Computed values

When CdTlGaSe2Te2 (C2) is calculated with MACE-MPA-0 (machine-learned potential), the min. optical phonon freq. at Γ (imag. as negative) is 37.80 cm⁻¹.
When orthorhombic Hf₃Ni₆Zn₂Ga (No. 71) is calculated with DFT (PBEsol), the ΔHf is -0.5 eV per atom.
When Mg3Hg3Se5Te (P3m1) is calculated with AM05, the volume per atom is 29 Å³ per atom.
We ran r2SCAN meta-GGA on tetragonal calcium tungsten oxide (No. 88) and found that its a is 5.259 Å, its c lattice constant is 11.36 Å, its volumetric mass density is 6.088 g cm⁻³ and its mean distance to the closest neighbouring atom is 1.906 Å. Experimentally, it has a = 5.25, c = 11.4 Å (scheelite) and a density of 6.1 g/cm³ (scheelite, synthetic).
We ran DFT (PBEsol) on Mg2Hg2S3Te (Cmmm) and found that its Debye temperature (elastic) is 248.5 K.
We ran DFT-LDA on tetragonal CaRu₂Al₃ (No. 123) and found that its volume per atom is 16 Å³ per atom.
We ran DFT-LDA on tetragonal AlB₂N₃ (No. 119) ((110) plane strained biaxially by +1.5%) and found that its computed bandgap is 2.9 eV.
We ran HSE06 hybrid DFT on beta-tin (No. 141) (+0.5% uniaxial deformation along [100]) and found that its density of electronic states g(E) within roughly 0.2 eV on either side of the Fermi level is 0.415 states/eV per atom, its average band velocity magnitude at EF is 14.36 10⁵ m/s, its elastic strain energy is 0.177 meV atom⁻¹ and its σ (uniaxial, tension positive) is 0.386 GPa.
When orthorhombic HfTiNb₆ (No. 65) is calculated with MACE-MPA-0 (machine-learned potential), the volume per atom is 19 Å³ per atom.
We ran PET-OMAD-S (machine-learned potential) on Mo2Si (I4/mcm) (+1.8% shear strain between [100] and [001]) and found that its min. optical phonon freq. at Γ (imag. as negative) is 162.8 cm⁻¹.
When gamma-Si3N4 (Fd-3m) (+2.4% uniaxial strain along [001]) is calculated with DFT (PBEsol), the elastic strain energy is 6.255 meV atom⁻¹ and the σ (uniaxial, tension positive) is 10.11 GPa.
We ran r2SCAN meta-GGA on orthorhombic Cu₂SO (No. 69) and found that its average distance from S to its 4 nearest neighbors is 2.190 Å.
When cubic TiPdNiGa (No. 216) is calculated with HSE06 hybrid DFT, the computed bandgap is 0.0 eV.
We ran r2SCAN meta-GGA on K2Li4LaAcAs4 (C2/m) (-0.5% biaxial strain in the (001) plane) (remark: doubtful) and found that its average electronic part of the relative permittivity is 7.736 and its isotropically averaged refractive index n(λ → ∞) is 2.781.
When trigonal Ta₂Mo₂S₇Se (No. 156) is calculated with rev-vdW-DF2, the volume per atom is 19 Å³ per atom.
We ran DFT (PBEsol) on Ca2Cu2In (Immm) (on the lattice of Ba2Cu2In) and found that its mean distance to the closest neighbouring atom is 2.888 Å and its mean distance d_avg of the 15 nearest atoms from the Ca site is 3.590 Å.
When titanium mononitride (shear strain of +3.6% between the [001] and [110] directions) is calculated with MEAM (force field), the elastic strain energy is 6.499 meV atom⁻¹ and the τ is 6.115 GPa.
When cubic Mg₂TiSe₄ (No. 227) (at a pressure of 1.5 GPa) is calculated with DFT-LDA (remark: without LO-TO splitting), the highest optical phonon frequency at Γ is 348 cm⁻¹.
We ran DFT-LDA on Ba2SrS3 (P-3m1) and found that its volume per atom is 29 Å³ per atom.
When Rb3BAs2 (C2/c) (at 3 GPa) is calculated with r2SCAN meta-GGA (remark: without LO-TO splitting), the highest optical phonon frequency at Γ is 1036 cm⁻¹.
When Ta2NbV3C3 (P3m1) is calculated with r2SCAN meta-GGA, the ΔHf is -0.6 eV per atom.
When tetragonal BaLaHf₂O₆ (No. 123) is calculated with MACE-MPA-0 (machine-learned potential), the G_VRH is 75.65 GPa, the Hill-averaged Young's modulus is 196.3 GPa, the elastic stiffness c11 is 303.4 GPa, the elastic stiffness c12 is 98.58 GPa, the elastic stiffness c13 is 88.50 GPa and the elastic stiffness c33 is 298.3 GPa.
When cubic Y₂CuAu (No. 225) is calculated with DFT (PBEsol), the density of electronic states g(E) within roughly 0.2 eV on either side of the Fermi level is 0.563 states/eV per atom and the average band velocity magnitude at EF is 4.340 10⁵ m/s.
We ran PET-OMat-S (machine-learned potential) on Sc2PN (P4/mmm) (at 3 GPa) and found that its min. optical phonon freq. at Γ (imag. as negative) is -214.9 cm⁻¹.
When ScCo4Zn (F-43m) (+4.5% uniaxial strain along [111]) is calculated with MS-B86bl, the total magnetic moment per atom is 0.9 μB per atom.
We ran DFT (PBEsol) on Hg3PtSn8 (Pm-3m) (on the lattice of Zn3PtSn8) and found that its min. optical phonon freq. at Γ (imag. as negative) is 38.79 cm⁻¹.
We ran HSEsol on tetragonal Nb₆MoZn (No. 139) and found that its computed bandgap is 0.0 eV.
We ran DFT (PBEsol) on cubic Cs₂SrZnBr₆ (No. 225) and found that its CBM effective mass is 0.31 mₑ.
We ran PET-OMat-S (machine-learned potential) on trigonal PbZn₃Se₃Te (No. 156) (lattice fixed to that of CdZn₃Se₃Te) (remark: without LO-TO splitting) and found that its highest optical phonon frequency at Γ is 219 cm⁻¹.
When orthorhombic Ca₃TaN₃ (No. 63) is calculated with r2SCAN meta-GGA (remark: doubtful), the ε(0) is 18.
We ran MACE-MPA-0 (machine-learned potential) on rhombohedral InAlPSb (No. 160) (remark: without LO-TO splitting) and found that its highest optical phonon frequency at Γ is 333 cm⁻¹.
When monoclinic Y₂SnSe₄ (No. 12) is calculated with DFT-LDA, the Debye temperature (elastic) is 226.5 K.